At the AM05 level, Pb2SeTe (R-3m) (remark: doubtful: it includes the strain energy of another functional's geometry) shows an energy per atom referenced to the Imma atomic arrangement of -13.31 meV/atom.